When Fr2MgSe2 (Ibam) is calculated with r²SCAN, the m<sub>e</sub>* is 0.23 m₀.

When MnO<sub>8</sub>PtS<sub>2</sub> (C2/m, no. 12) is calculated with HSEsol (remark: doubtful), the m<sub>e</sub>* is 3.20 m₀.

We ran GGA-PBEsol on Ag<sub>2</sub>BeSe<sub>4</sub>Sn (I-4, no. 82) and found that its m<sub>e</sub>* is 0.06 m₀.

We ran r²SCAN on ullmannite-type IrSSb (remark: doubtful) and found that its m<sub>e</sub>* is 1.04 m₀.

When AtHfN (Pmmn, no. 59) is calculated with HSE06+D3, the m<sub>e</sub>* is 0.39 m₀.

We ran r²SCAN on Br<sub>2</sub>Cl<sub>4</sub>Rb<sub>2</sub>Ti (I4/mmm, no. 139) (remark: doubtful) and found that its m<sub>e</sub>* is 2.40 m₀.

We ran GGA-PBEsol on ordered Mg<sub>0.25</sub>Hg<sub>0.25</sub>Zn<sub>0.5</sub>Se (Cm, no. 8) and found that its m<sub>e</sub>* is 0.08 m₀.

When Cs<sub>5</sub>F<sub>4</sub>H (I4/m, no. 87) is calculated with GGA-PBEsol (remark: doubtful), the m<sub>e</sub>* is 0.65 m₀.